crystal & space group & case & functional & remark & formation energy [eV] \\
\hline
RaPtBiO6 & P312 & neutral O vacancy, 27-atom cell, from the pure elements & r²SCAN & - & 0.9 \\
Ba$_{2}$Rh & P$\bar{3}$m1 & neutral H interstitial, Rh-rich limit, 36-atom supercell & HSE & doubtful: it includes the strain energy of another functional's geometry & -0.8 \\
Cs$_{2}$NaO$_{4}$V & P2$_{1}$/m & neutral Cu interstitial, 32-atom supercell, referenced to the pure elements & DFT-LDA & doubtful: it includes the strain energy of another functional's geometry & 3.2 \\
B$_{2}$Co$_{3}$Mn & Fmm2 & neutral B vacancy defect, 36-atom supercell, referenced to the pure elements & GGA-PBEsol & - & 1.5 \\
MnNi$_{2}$Pt & P4/mmm & neutral O interstitial, 32-atom supercell, referenced to the pure elements & N12 & doubtful: it includes the strain energy of another functional's geometry & -0.9 \\
BiMg$_{14}$Mn & P$\bar{6}$m2 & neutral Mn antisite on the Mg site (next to 1 Bi, 10 Mg and 1 Mn), 32-atom supercell, referenced to the pure elements & r²SCAN & - & 0.3 \\
Br$_{12}$Ca$_{2}$HfTh & Pmm2 & neutral Br vacancy defect (site 8 of 8), 32-atom supercell, referenced to the pure elements & rVV10 & - & 3.1 \\
ordered Sn$_{0.5}$Ge$_{0.5}$Se$_{0.5}$Te$_{0.5}$ & P3m1 & neutral Ge antisite on the Te site (site 2 of 3), 48-atom supercell, referenced to the pure elements & HSE & doubtful: it includes the strain energy of another functional's geometry & 1.9 \\
BaBi$_{4}$Cl$_{2}$O$_{6}$ & I4/mmm & neutral Bi vacancy defect (site 1 of 2), 26-atom supercell, referenced to the pure elements & optB86b-vdW & doubtful: it includes the strain energy of another functional's geometry & 4.7 \\
YSeF (yttrium selenide fluoride) & P4/nmm & neutral Y vacancy defect, 24-atom supercell, referenced to the pure elements & DFT-LDA & doubtful: it includes the strain energy of another functional's geometry & 7.8 \\
C$_{3}$Ge$_{2}$Si$_{3}$ & Amm2 & neutral Si antisite on the C site (site 2 of 2), 32-atom supercell, referenced to the pure elements & r²SCAN & doubtful: it includes the strain energy of another functional's geometry & 0.8 \\
BMgPtRh$_{2}$ & P4/mmm & neutral Rh vacancy defect, 30-atom supercell, referenced to the pure elements & r²SCAN & - & 0.9 \\